HfVO$_4$ (space group P2/c, monoclinic) by harmonic phonons (r²SCAN+U, with PBEsol+U's Born charges) → lowest q = 0 optical phonon wavenumber at the r2SCAN+U level (negative for an unstable mode) 116 1/cm, highest Γ-point phonon frequency without LO-TO splitting (r2SCAN+U) 792 1/cm, lowest phonon frequency at cell-doubling wave vectors (r2SCAN+U, negative if imaginary) 82 1/cm, largest imaginary phonon frequency (r2SCAN+U, reported as negative, 0 if none) 0 1/cm, maximum phonon frequency ω$_{max}$ calculated with r²SCAN+U 861 1/cm, centroid of the r2SCAN+U phonon DOS 395 1/cm